DFT results

one C atom on free-standing monolayer h-BN with a divacancy, at the transition state for passing through by RPBE-D3(0) on r²SCAN+rVV10 geometries (remark: the top is a crossing of two spin states, not a saddle) -> net spin magnetisation 2 Bohr magnetons
vacant O site with NH introduced, near the interface of amorphous HfO2 on amorphous In2O3, a-In2O3 side of interface 1, d = 6.5 Å by HSE06 (remark: one site in one model; the passivant doesn't stay bonded at the defect) -> total spin magnetic moment (q = +2) 0.00 Bohr magnetons
V_O with added H near the a-Al2O3/a-InGaZnO4 interface, a-Al2O3 side of interface 1, d = 2.0 Å by HSE06 (remark: one site in one model; the passivant doesn't stay bonded at the defect; its depth differs with its charge) -> total spin magnetic moment (q = +3) 0.00 Bohr magnetons, d(H–O), shortest bond of the H atom, q = +3 0.990 angstrom, intrinsic atomic orbital (IAO) partial charge of H in charge state +3 0.38 e
extra Cl atom at the dangling bond of a Si atom bound to three O atoms near the interface of SiO2 on the (0001) and (000-1) faces of 4H-SiC, 4.6 Å into the a-SiO2 from interface 1, (0001) Si face of 4H-SiC in contact with SiO2 by HSE06 (remark: one site in one model) -> total spin magnetic moment (q = 0) 0.00 Bohr magnetons, d(Cl–Si), shortest bond of the Cl atom, q = 0 2.014 angstrom, intrinsic atomic orbital (IAO) partial charge of Cl in charge state 0 -0.27 e
silicon dangling bond with two Si neighbors and one O neighbor, near the interface between Si(001) and SiO2, d_int = 1.3 Å (in Si, from interface #1) by HSE06 (remark: one site in one model) -> total spin magnetic moment (q = 0) 1 Bohr magnetons, d(Si–O), shortest bond of the Si atom, q = 0 1.639 angstrom, intrinsic atomic orbital (IAO) partial charge of Si in charge state 0 0.54 e, highest Hirshfeld atomic spin density, on Si, q = 0 0.58 Bohr magnetons
N dangling bond (backed by two Si) near the interface of SiO2 on Si3N4 (model 2), a-Si3N4 side of interface 2, d = 1.2 Å by HSE06 (remark: one site in one model) -> total spin magnetic moment (q = -1) 0.00 Bohr magnetons, d(N–Si), shortest bond of the N atom, q = -1 1.661 angstrom, intrinsic atomic orbital (IAO) partial charge of N in charge state -1 -1.16 e
Ta-for-W substitution in a freestanding 2H-phase WTe2 monolayer by HSE06 (remark: such sites, shapes and spins missed their lab check) -> N_↑ − N_↓ (q = +1) 0.0 Bohr magnetons, nearest-neighbor Ta–Te distance in charge state +1 2.73 angstrom, Q_B(Ta) at q = +1 1.31 e, N_↑ − N_↓ (q = 0) 1 Bohr magnetons, nearest-neighbor Ta–Te distance in charge state 0 2.74 angstrom, Q_B(Ta) at q = 0 1.31 e
in-layer Sn interstitial defect in free-standing ML 1T-SnSe2 by HSE06 (remark: the same atoms are lower as another defect; a carrier spreads over the cell; such sites, shapes and spins missed their lab check) -> N_↑ − N_↓ (q = +1) 1 Bohr magnetons
F_S in free-standing monolayer Janus 2H-WSSe by HSE06 (remark: such sites, shapes and spins missed their lab check) -> N_↑ − N_↓ (q = +1) 0.0 Bohr magnetons, nearest-neighbor F–W distance in charge state +1 2.22 angstrom, Q_B(F) at q = +1 -0.74 e, N_↑ − N_↓ (q = 0) 1 Bohr magnetons, nearest-neighbor F–W distance in charge state 0 2.14 angstrom, Q_B(F) at q = 0 -0.75 e
Sb on Mo's site in free-standing monolayer 2H-MoS2 by HSE06 (remark: the spin is unsure; such sites, shapes and spins missed their lab check) -> N_↑ − N_↓ (q = +1) 2 Bohr magnetons
an O vacancy with added N near the interface of amorphous HfO2 on amorphous InGa3Zn2O8, 2.5 Å into the amorphous InGa3Zn2O8 from interface 1 by HSE06 (remark: one site in one model) -> total spin magnetic moment (q = 0) 1 Bohr magnetons, d(N–Ga), shortest bond of the N atom, q = 0 1.872 angstrom, intrinsic atomic orbital (IAO) partial charge of N in charge state 0 -0.81 e, highest Hirshfeld atomic spin density, on N, q = 0 0.77 Bohr magnetons
N dangling bond (backed by two Si) with S in place of the N near the interface of Si4O5N2 on Si(001), a-Si4O5N2 side of interface 2, d = 3.7 Å by HSE06 (remark: one site in one model) -> total spin magnetic moment (q = 0) 0.00 Bohr magnetons, d(S–Si), shortest bond of the S atom, q = 0 2.1 angstrom, intrinsic atomic orbital (IAO) partial charge of S in charge state 0 -0.43 e
near-interface O dangling bond bonded to two Hf for a-HfO2 on 1L-WS2, a-HfO2 side of interface 1, d = 1.2 Å by HSE06+D3(BJ) (remark: one site in one model) -> total spin magnetic moment (q = 0) 1 Bohr magnetons, d(O–Hf), shortest bond of the O atom, q = 0 2.143 angstrom, intrinsic atomic orbital (IAO) partial charge of O in charge state 0 -0.50 e, highest Hirshfeld atomic spin density, on O, q = 0 0.82 Bohr magnetons
Si dangling bond (backed by two Si and one O) with added NH2 near the interface of HfO2/SiO2 on Si(001), d = 0.6 Å into Si, interface 1: upper Si(001)/SiO2 by HSE06 (remark: one site in one model) -> total spin magnetic moment (q = 0) 0.00 Bohr magnetons
N DB with two Si back bonds near the Si3N4/(001) Si interface, d_int = 0.7 Å (in Si, from interface #1) by HSE06 (remark: one site in one model) -> total spin magnetic moment (q = -1) 0.00 Bohr magnetons, d(N–Si), shortest bond of the N atom, q = -1 1.63 angstrom, intrinsic atomic orbital (IAO) partial charge of N in charge state -1 -1.16 e
interstitial H near the SiO2/Si0.75Ge0.25(001) interface, with Si0.75Ge0.25 strained to match Si, 1.0 Å into the Si0.75Ge0.25 from interface 2, bonded to 1 O at charge +1, bonded to 1 Si at charge -1 by HSE06 (remark: one site in one model) -> total spin magnetic moment (q = 0) 1 Bohr magnetons, d(H–Si), shortest bond of the H atom, q = 0 1.544 angstrom, intrinsic atomic orbital (IAO) partial charge of H in charge state 0 -0.13 e, highest Hirshfeld atomic spin density, on Si, q = 0 0.32 Bohr magnetons
near-interface oxygen vacancy in a-Al2O3/a-In3GaZn2O8, 2-coordinated site (all Al) in amorphous Al2O3, 2.1 Å away from interface 2 by HSE06 (remark: one site in one model) -> total spin magnetic moment (q = +2) 0.00 Bohr magnetons, d_min(Al–Al) across the vacancy, q = +2 5.11 angstrom
Sn-for-Mo substitution in a freestanding 2H-phase MoSe2 monolayer by HSE06 (remark: the spin is unsure; such sites, shapes and spins missed their lab check) -> N_↑ − N_↓ (q = +1) 3 Bohr magnetons, N_↑ − N_↓ (q = 0) 2 Bohr magnetons
In on W's site in free-standing monolayer 2H-WS2 by HSE06 (remark: the spin is unsure; may be a broken-symmetry spin state; such sites, shapes and spins missed their lab check) -> N_↑ − N_↓ (q = +1) 0.0 Bohr magnetons, N_↑ − N_↓ (q = 0) 1 Bohr magnetons, N_↑ − N_↓ (q = -1) 0.0 Bohr magnetons
defect complex of W_In and H near the interface of amorphous HfO2 on amorphous In3GaZn2O8, a-In3GaZn2O8 side of interface 1, d = 1.3 Å by HSE06 (remark: one site in one model; its depth differs with its charge) -> total spin magnetic moment (q = +4) 0.00 Bohr magnetons
H interstitial near the m-ZrO2(001)/a-SiO2 interface, 6.3 Å inside a-SiO2 from interface 1, coordinated by 1 O (q = +1) or 1 Si (q = -1) by HSE06 (remark: one site in one model) -> total spin magnetic moment (q = 0) 1 Bohr magnetons, intrinsic atomic orbital (IAO) partial charge of H in charge state 0 0.01 e, highest Hirshfeld atomic spin density, on H, q = 0 0.84 Bohr magnetons
Ag-for-Te substitution in a freestanding 2H-phase MoTe2 monolayer by HSE06 (remark: such sites, shapes and spins missed their lab check) -> N_↑ − N_↓ (q = -1) 2 Bohr magnetons, nearest-neighbor Ag–Mo distance in charge state -1 2.83 angstrom, Q_B(Ag) at q = -1 -0.07 e
an O vacancy with added 2 H near the interface of amorphous Al2O3 on amorphous InGaZn4O7, 6.4 Å into the amorphous InGaZn4O7 from interface 1 by HSE06 (remark: one site in one model) -> total spin magnetic moment (q = +1) 1 Bohr magnetons, highest Hirshfeld atomic spin density, on In, q = +1 0.32 Bohr magnetons
one N atom on free-standing pristine hexagonal bilayer SiO2, at the transition state for passing through by HSE06-D3(BJ) on r²SCAN+rVV10 geometries -> net spin magnetisation 3 Bohr magnetons, theoretical E_g at Γ (84-atom periodic sheet) 5.83 eV